r²SCAN+rVV10 run on LaCl3(10-10), ligand transfer Cl* + Al(CH3)3 → CH3* + AlCl(CH3)2, which hands CH3 to a top La atom (originally bonded to 8 Cl), 1.96 nm² cell finished: C-La distance at the transition state (a bond that the reaction forms) = 2.48 Å, Al-Cl distance at the transition state (a bond that the reaction forms) = 2.39 Å, Al-C distance at the transition state (a bond that the reaction breaks) = 2.90 Å, Cl-La distance at the transition state (a bond that the reaction breaks) = 3.13 Å, lower bound on the transition state's imaginary frequency = 82 cm-1